Computed values

Cs3InBr6 (space group No. 84) was studied in r2SCAN+rVV10, where its ⟨V_Bader⟩(Cs) equals 37.5 Å3, its ⟨V_Bader⟩(In) equals 15.1 Å3 and its ⟨V_Bader⟩(Br) equals 38.8 Å3.
Within r2SCAN+rVV10, RbPaI2Br8 (space group No. 2) is found to have a ⟨V_Bader⟩(Rb) of 29.3 Å3, a ⟨V_Bader⟩(Pa) of 18.9 Å3, a ⟨V_Bader⟩(I) of 44.1 Å3 and a ⟨V_Bader⟩(Br) of 38.3 Å3.
CaHfRh (space group No. 129) was studied in r²SCAN, where its ⟨V_Bader⟩(Ca) equals 16.9 Å3, its ⟨V_Bader⟩(Hf) equals 17.2 Å3 and its ⟨V_Bader⟩(Rh) equals 39.4 Å3.
Within r²SCAN, Na5InGe2 (space group No. 11) is found to have a ⟨V_Bader⟩(Na) of 12.2 Å3, a ⟨V_Bader⟩(In) of 45.5 Å3 and a ⟨V_Bader⟩(Ge) of 58.1 Å3.
RhClF8 (space group P-1) was studied in r2SCAN+rVV10, where its ⟨V_Bader⟩(Rh) equals 9.6 Å3, its ⟨V_Bader⟩(Cl) equals 13.6 Å3 and its ⟨V_Bader⟩(F) equals 13.8 Å3.
Cu2Al2SeS3 (space group No. 5) was studied in r²SCAN, where its ⟨V_Bader⟩(Cu) equals 14.1 Å3, its ⟨V_Bader⟩(Al) equals 5.5 Å3, its ⟨V_Bader⟩(Se) equals 31.2 Å3 and its ⟨V_Bader⟩(S) equals 27.5 Å3.
Within r²SCAN, YCuZnAs2 (space group P3m1) is found to have a ⟨V_Bader⟩(Y) of 15.3 Å3, a ⟨V_Bader⟩(Cu) of 14.8 Å3, a ⟨V_Bader⟩(Zn) of 14.2 Å3 and a ⟨V_Bader⟩(As) of 26.5 Å3.
Within r²SCAN, Sc2Mg2Ni3 (space group No. 166) is found to have a ⟨V_Bader⟩(Sc) of 11.4 Å3, a ⟨V_Bader⟩(Mg) of 7.4 Å3 and a ⟨V_Bader⟩(Ni) of 25.9 Å3.